At the r²SCAN+rVV10 with HSE06 band edges level, an YOI/GeSe van der Waals heterostructure (remark: this method failed a lab check: barrier for holes) shows a valence-band offset (GeSe minus YOI) of 1.91 eV. According to r²SCAN+rVV10 with HSE06 band edges, a Mg(OH)<sub>2</sub>/GaGeTe van der Waals heterostructure (remark: this method failed a lab check: barrier for holes) has a valence-band offset (GaGeTe minus Mg(OH)<sub>2</sub>) of 0.390 eV. At the r²SCAN+rVV10 with HSE06 band edges level, a SrFI/SnS<sub>2</sub> van der Waals heterostructure (remark: this method failed a lab check: barrier for holes) shows a valence-band offset (SnS<sub>2</sub> minus SrFI) of -0.175 eV. At the r²SCAN+rVV10 with HSE06 band edges level, PbI2 on PtTe2 (remark: this method failed a lab check: barrier for holes) shows a valence-band offset (PtTe<sub>2</sub> minus PbI<sub>2</sub>) of 2.24 eV. According to r²SCAN+rVV10 with HSE06 band edges, a WTe<sub>2</sub>/WSTe van der Waals heterostructure (remark: this method failed a lab check: barrier for holes) has a valence-band offset (WSTe minus WTe<sub>2</sub>) of 0.0747 eV. At the r²SCAN+rVV10 with HSE06 band edges level, a WTe<sub>2</sub>/ZrSe<sub>2</sub> van der Waals heterostructure (remark: unreliable, as it has next to no gap; this method failed a lab check: barrier for holes) shows a valence-band offset (ZrSe<sub>2</sub> minus WTe<sub>2</sub>) of -1.10 eV. At the r²SCAN+rVV10 with HSE06 band edges level, a PtTeSe/ZrNBr van der Waals heterostructure (remark: this method failed a lab check: barrier for holes) shows a valence-band offset (ZrNBr minus PtTeSe) of -1.38 eV. According to r²SCAN+rVV10 with HSE06 band edges, a HfSeS/MoTeS van der Waals heterostructure (remark: this method failed a lab check: barrier for holes) has a valence-band offset (MoTeS minus HfSeS) of -0.0951 eV.